Simulation summary

- Y-doped polar orthorhombic HfO2 (Pca2₁) with Y on 12.5% of cation sites and charge-compensating vacancies on 3.12% of O sites, clamped to the polar phase's (001) plane at 0% biaxial strain, in its own lowest orientation, one quasi-random Hf28Y4O62 cell: HSE06 on r2SCAN+rVV10 geometries (remark: not checked against measurements) highest occupied electronic level measured from that of the polar Pca2_1 film, with energies lined up at the anions 0.00 eV, conduction band minimum relative to that of the polar Pca21 film (aligned at the anions) 0.00 eV
- vapor-phase conversion of RhCl(CO)2 into RhH(GeH3)Cl(CO)2 via GeH4 oxidative addition: ωB97M-V//ωB97X-D3(BJ) (remark: this method missed its lab check on activation energies) enthalpy of the singlet transition state for step 2 of 2 relative to the separated reactants at 298 K -74.4 kJ mol⁻¹
- bare TiN(111), ending in Ti, etch step O3(g) → 3 O (each on 3 Ti) (O3 breaking its O-O bond), 0.93 nm² cell: RPBE//r2SCAN+rVV10 (remark: not checked against measurements; its electronic state is in doubt; r2SCAN+rVV10's magnetism here may be an artefact) reaction energy with the separated reactants as the zero of energy -15.58 eV
- Ni substituting for Si at the coincidence interface of tetragonal MoSi2(110) with Ti-terminated TiN(111), substituting on the most compressed Si site, one solute atom per 0.71 nm², matched at 4:9 surface cells, rotated by 0.1°, TiN strained by 0.9% and 0.6%: DFT (r2SCAN) (remark: not checked against measurements; an idealized interface, with no sites tried inside the TiN) segregation energy relative to a substitutional site in bulk MoSi2 (negative = favorable segregation) -0.57 eV
- theta-Al2O3, complex formed by Al-site Mg and O-site F (Mg_Al–F_O), charge +1, spin 1/2, on the O site with 3 Al at a mean 1.83 Å and the Al site with 6 O at a mean 1.93 Å, about C1 symmetry, nucleus: Mg with 5 O at 1.93 to 2.10 Å and 1 F at 2.13 Å, part of the defect, 2.1 Å from the atom with the most spin: hybrid DFT (HSE06) (remark: HSE06, which gave the structure, may spread the hole too far; the isotropic part lacks core polarization) smallest-magnitude principal value of the ²⁵Mg hyperfine tensor 1.54 MHz, ²⁵Mg principal hyperfine coupling constant of intermediate magnitude 2.32 MHz, largest-magnitude principal value of the ²⁵Mg hyperfine tensor 2.35 MHz
- rhombohedral LaAlO3 in #167, complex formed by an O monovacancy and Al-site Hf (V_O–Hf_Al), in its lowest form at each charge: DFT (r2SCAN) (remark: rough, as the host's stress is far from linear; the supercell may bias an open shell's anisotropy; not checked against measurements) formation energy sensitivity to equibiaxial tensile strain in the (001) plane for the defect with charge 0, ∂E_form/∂ε -252 meV/%, lowest slope of formation energy vs. tensile strain among defect orientations, uniaxial stress along [100], charge 0 -79 meV/%, dE_f/dε for uniaxial stress ∥ [100] (ε > 0 in tension, q = 0, max. over orientations) -16 meV/%
- non-crystalline Ga-Zn oxide of metal composition Ga:Zn = 1:1, Ga atom (bonded to 4 O; 3.87 Å from the defect) at an O vacancy holding one H (charge +1; as H on metal; the missing O was bonded to 1 Ga and 2 Zn; nearest metals Zn at 1.6 Å, Zn at 1.9 Å, Ga at 2.8 Å, Ga at 3.2 Å and Ga at 3.4 Å): LAK on r2SCAN geometries (remark: such values missed their lab check; a learned potential made the glass; includes a lasting rearrangement of the glass) C_Q (e²qQ/h) of ⁷¹Ga 12.7 MHz
- amorphous In-Ga-Zn oxide (In:Ga:Zn = 5:1:6), O atom (bonded to 2 In and 2 Ga at 1.87 to 2.40 Å), defect-free, quenched sample 6: LAK on r2SCAN geometries (remark: such values missed their lab check; a learned potential made the glass) C_Q(¹⁷O) 2.92 MHz